Calculated properties

r2SCAN+rVV10 with HSE06 band edges run on antifluorite Na2O(110)/B3 AlSb(110) finished: valence offset (film less substrate) = -1.38 eV, conduction offset (film less substrate) = 0.66 eV
r2SCAN+rVV10 with HSE06 band edges run on cubic BaSnO3(110)/cubic BP(110) finished: valence offset (film less substrate) = -2.53 eV, conduction offset (film less substrate) = -1.90 eV
r2SCAN+rVV10 with HSE06 band edges run on Fm-3m PbSe(111) on P63mc ZnS(10-10) [4H polytype] finished: valence offset (film less substrate) = 1.75 eV
r2SCAN+rVV10 with HSE06 band edges run on orthorhombic Sc2Te3(001)/orthorhombic CsS(011) finished: valence offset (film less substrate) = 1.07 eV, conduction offset (film less substrate) = -1.31 eV
r2SCAN+rVV10 with HSE06 band edges run on R-3m NaYS2(0001) on P-1 In4Sn3O12(001) finished: valence offset (film less substrate) = 1.83 eV, conduction offset (film less substrate) = 2.23 eV
r2SCAN+rVV10 with dielectric-dependent hybrid r2SCAN band edges run on tetragonal Ga2AsP(100) [zincblende (110)]/tetragonal Si3Ge(112) [diamond structure (110)], coincidence cell 2 (remark: not checked against measurements) finished: valence offset (film less substrate) = -0.38 eV, conduction offset (film less substrate) = 0.67 eV
r2SCAN+rVV10 with HSE06 band edges run on P3221 SiO2(10-10) on Imm2 SrSi6N8(010) finished: valence offset (film less substrate) = -2.18 eV, conduction offset (film less substrate) = 1.24 eV
r2SCAN+rVV10 with dielectric-dependent hybrid r2SCAN band edges run on cubic ZnTe(110)/cubic CdSe(110), coincidence cell 2 (remark: this method missed its lab check) finished: valence offset (film less substrate) = 0.87 eV, conduction offset (film less substrate) = 1.41 eV; vs experiment: the interface of ZnTe with CdSe: valence band offset 0.7 eV (ZnTe's edge is the higher, derived from conduction offset and gaps); the interface of ZnTe with CdSe (zincblende): conduction band offset 1.22 eV (in size, film, type II alignment, x-ray photoelectron spectroscopy)
r2SCAN+rVV10 with HSE06 band edges run on monoclinic Zn3Mo2O9(001)/α-Li3N(10-10) finished: valence offset (film less substrate) = -2.88 eV, conduction offset (film less substrate) = -0.48 eV
r2SCAN+rVV10 with HSE06 band edges run on rhombohedral GeTe(11-20)/tetragonal AgInSe2(110) finished: valence offset (film less substrate) = 1.14 eV, conduction offset (film less substrate) = 0.96 eV
r2SCAN+rVV10 with HSE06 band edges run on ε-GaSe(0001)/rhombohedral SnSb2Te4(0001) finished: valence offset (film less substrate) = -0.68 eV, conduction offset (film less substrate) = 0.89 eV
r2SCAN+rVV10 with HSE06 band edges run on tetragonal Na2HgO2(001)/trirutile-type MgTa2O6(100) finished: valence offset (film less substrate) = 3.48 eV, conduction offset (film less substrate) = 1.83 eV
r2SCAN+rVV10 with HSE06 band edges run on cubic HfO2(111)/chalcopyrite AgGaTe2(101) finished: valence offset (film less substrate) = -3.15 eV, conduction offset (film less substrate) = 1.23 eV
r2SCAN+rVV10 with HSE06 band edges run on Pnnm In4Te3(100) on Pnma GeSe(100) finished: valence offset (film less substrate) = 0.89 eV, conduction offset (film less substrate) = 0.02 eV
r2SCAN+rVV10 with HSE06 band edges run on tetragonal Cu2ZnGeS4(110)/orthorhombic Sc2S3(001) finished: valence offset (film less substrate) = 0.07 eV, conduction offset (film less substrate) = -0.20 eV
r2SCAN+rVV10 with HSE06 band edges run on orthorhombic Ag2BaSnSe4(010)/rhombohedral KYS2(0001) finished: valence offset (film less substrate) = -0.65 eV, conduction offset (film less substrate) = -3.02 eV
r2SCAN+rVV10 with HSE06 band edges run on SiO2(110) [I-42d]/cubic LaAlO3(110) finished: valence offset (film less substrate) = -1.91 eV, conduction offset (film less substrate) = 1.05 eV; vs experiment: the interface of SiO2 with LaAlO3: valence band offset 2.5 eV (LaAlO3's edge is the higher)
r2SCAN+rVV10 with HSE06 band edges run on P-4m2 Ga2AsP(100) [zincblende (110)] on P41212 SiO2(100) finished: valence offset (film less substrate) = 3.26 eV, conduction offset (film less substrate) = -2.53 eV
r2SCAN+rVV10 with HSE06 band edges run on stannite-type Cu2CdSnTe4(001)/hexagonal BN(0001) finished: valence offset (film less substrate) = 1.96 eV, conduction offset (film less substrate) = -3.04 eV
r2SCAN+rVV10 with HSE06 band edges run on layered hexagonal MgMoN2(0001)/hexagonal MoSe2(0001) finished: valence offset (film less substrate) = 1.11 eV, conduction offset (film less substrate) = 0.99 eV
r2SCAN+rVV10 with HSE06 band edges run on InSe(0001) [P-6m2]/trigonal La2O3(0001) finished: valence offset (film less substrate) = 0.58 eV, conduction offset (film less substrate) = -3.59 eV
r2SCAN+rVV10 with HSE06 band edges run on trigonal CuScS2(11-20)/cubic InSb(110) finished: valence offset (film less substrate) = -0.74 eV, conduction offset (film less substrate) = 1.02 eV
r2SCAN+rVV10 with HSE06 band edges run on R-3c TeO3(0001) on P63/mmc MoTe2(0001) finished: valence offset (film less substrate) = -2.87 eV, conduction offset (film less substrate) = -0.93 eV
r2SCAN+rVV10 with HSE06 band edges run on hexagonal BN(0001)/orthorhombic Ca2Si(100) finished: valence offset (film less substrate) = -4.88 eV, conduction offset (film less substrate) = -0.04 eV